Simulation summary

Within r²SCAN+U, Be3FeO4 (P-43m) is found to have a bulk modulus of 193 GPa.
Within r²SCAN, Ag₈Ba (Cmcm) is found to have a bulk modulus of 65 GPa.
Within r²SCAN+U, Mn₃Ni₂Mg₃O₈ (R3̄m) is found to have a bulk modulus of 174 GPa.
BeNiMn₂ (P4/nmm) was studied in r²SCAN, where its bulk modulus equals 104 GPa.
Within r²SCAN, hexagonal GaErO₃ is found to have a bulk modulus of 184 GPa.
Ga₂ZnGeN₄ (I4̄) was studied in r²SCAN, where its bulk modulus equals 193 GPa.
ZrTe₂Se (P2₁/m) was studied in r²SCAN+D4, where its bulk modulus equals 26 GPa.
GaZn₂Cu₂ (P3m1) was studied in r²SCAN, where its bulk modulus equals 111 GPa.
Hf₇CoAcBa₄Ra₃O₂₄ (P3) was studied in r²SCAN, where its bulk modulus equals 150 GPa.
Y₃CaO₂N₂ (R3̄m) was studied in r²SCAN, where its bulk modulus equals 149 GPa.
Within r²SCAN, W₂Sn₃O₉ (P2₁3) is found to have a bulk modulus of 7 GPa.
Within r²SCAN, InAgSr₂As₂H₂ (P4̄m2) is found to have a bulk modulus of 46 GPa.